Simulation summary

Formula; System; Functional; Remark; ²H QCC (C_Q) [MHz]; ηQ
InGaZnO4 (amorphous, quench rate = 3 K/ps); "H atom (of a hydroxyl; nearest O at 0.962 and 2.29 Å; its O has Zn at 1.99 Å (which has 4 O), In at 2.32 Å (6 O)) at interstitial H (charge -1; as a hydroxyl; nearest metals Zn at 2.5 Å, Ga at 2.7 Å, Ga at 2.8 Å, Zn at 2.8 Å and In at 2.9 Å)"; LAK on r²SCAN geometries; "such values missed their lab check, which had only other elements; a learned potential made the glass; metals trap two of the electrons, and in HSE06 such forms are almost never as stable as charge +1"; 0.312; 0.01